Simulation summary

## Sr3Zr2NbO9 in P-3m1, +0.75% uniaxial strain along [11-20]
DFT (PBE) results
remark: doubtful: the cells may differ in a second way, such as a distortion that only some of them made, so their differences needn't come from the stated change
shortest Sr–neighbor distance in the first coordination shell: 2.910 Å

## Sr2TiRuO6 in I4/m, tetragonal, +1.6% (001) biaxial strain, out-of-plane dimension fixed
DFT (PBEsol) results
remark: doubtful: the run may have ended in a false, metastable or unconverged electronic or spin state
shortest Sr–neighbor distance in the first coordination shell: 2.771 Å
maximum distance from Sr to its first-shell neighbors: 2.795 Å